First-principles data

Y2Cr2C3 (yttrium chromium carbide) (C2/m, No. 12), (010) slab, 6.7 Å thick layer by DFT (PBEsol) -> density of states within about 0.2 eV of the Fermi level 0.670 states/eV per atom
FeCo4Pd3 (Pm) by PET-OMat-S (machine-learned potential) -> volume 12.9 Å³/atom
Li3YAs2 (P-3m1), (11-20) surface, 12.6 Å film by PET-MAD-S 1.6 (machine-learned potential) -> surface energy 0.94 J/m2
SnGa4AlLa3O14 (P3, No. 143) by HSE06 hybrid DFT -> density 5.815 g/cm³, mean distance to the nearest neighbour 1.904 Å, lattice constant a 8.265 Å, lattice constant c 5.142 Å, mean distance from Ga to its 4 nearest neighbours 1.850 Å, mean distance from Al to its 4 nearest neighbours 1.757 Å
Bi3Te2S (P-3m1, No. 164), Nb incorporated on the Bi sublattice (next to 3 S), 1-in-18 replacement by rVV10 (remark: doubtful: the moment doesn't fit the electron count, so bands are partly filled on this k-mesh) -> net spin moment of the cell 1.674 μB, largest spin moment on one atom 0.579 μB
Mg3BN3 (P63/mmc), Zn substituting for Mg (4-fold site), 16.7% Zn by HSE06 hybrid DFT -> lattice constant a 3.524 Å, lattice constant c 15.95 Å, mean distance from the doped site to its 4 nearest neighbours 2.089 Å, change in volume per atom -0.935 %
NbIr4Al5 intermetallic (P4/mmm, No. 123), (110) slab, 6.3 Å thick layer by r2SCAN+SOC -> density of states within about 0.2 eV of the Fermi level 0.586 states/eV per atom
Sc2CuGa2 intermetallic (C2/m, No. 12) by MVS -> density of states within about 0.4 eV of the Fermi level 0.528 states/eV per atom
YWC2 (Pnma) by HSE06 hybrid DFT -> density of states within about 0.4 eV of the Fermi level 0.255 states/eV per atom
Al6PAs5 (C222, No. 21), Sn incorporated on the As sublattice (site 1 of 3), 1-in-10 replacement by r2SCAN meta-GGA -> substitution energy 2.78 eV
Pt3AgCu8 intermetallic, (001)-oriented slab, around 13 Å thick, {111} surface in the parent cubic setting, substitutional Ni on the outermost Cu sites by DFT (PBEsol) -> net moment 0.05 μB/atom
Ga2Sn4BiAs (gallium tin bismuth arsenide) (I-4, No. 82) by SevenNet-l3i5 (machine-learned potential) -> transverse speed of sound in a polycrystal 1.063 km/s, elastic Debye temperature 112.4 K
AlZn2NO2 (Cmc2_1, No. 36) by r2SCAN+D3(BJ)-ATM -> calculated band gap 2.32 eV
MnIr2Ni6 (P-1) by HSE06 hybrid DFT (remark: not the ground state) -> calculated band gap 0.00 eV
InSc6YSiN7 (P-1, No. 2), middle dopant–dopant configuration by r2SCAN meta-GGA -> lattice constant a 5.713 Å, lattice constant b 8.811 Å, lattice constant c 8.943 Å, shortest distance between the two Si atoms 4.743 Å
ordered RbLiZnTe1.5S0.5 (C2, No. 5) by HSE06 hybrid DFT -> energy of mixing from RbLiZnTe2 and RbLiZnS2 in the I-4m2 structure 18.20 meV/atom
Cu2GeSeTe2(100) surface (Imm2, No. 44), 6.4 Å thick layer by r2SCAN meta-GGA (remark: doubtful) -> density of states within about 0.2 eV of the Fermi level 0.241 states/eV per atom
MoRbPO5Cl(100) surface (P4/nmm, No. 129), 12.9 Å thick layer by HSE06 hybrid DFT -> largest spin moment on one atom 0.900 μB
Sn2TaSSe5 (P3m1, No. 156), Pb incorporated on the Sn sublattice (next to 6 Se), 1-in-8 replacement by r2SCAN+rVV10 -> substitution energy 1.12 eV
ZrPd3Ge3Si (Pm), neutral Zr vacancy, 32-atom cell by r2SCAN+SOC -> density of states within about 0.4 eV of the Fermi level 0.442 states/eV per atom
TiPd2Zn3 intermetallic (P4mm, No. 99), (110) slab, 9.0 Å thick layer by DFT (PBEsol) -> work function 4.59 eV
ordered TiPtGe0.4Si0.6 (Imm2, No. 44), Hf incorporated on the Ti sublattice (site 1 of 3), 1-in-10 replacement by r2SCAN0 -> calculated widest gap near the Fermi level 2.566 eV, calculated gap between filled and empty levels 2.566 eV
Ga2Al3PSb4 (C2) by LAK -> calculated band gap 0.92 eV
CoPt5Ni6 intermetallic (Immm, No. 71) by PET-OMat-S (machine-learned potential) -> bulk modulus 202 GPa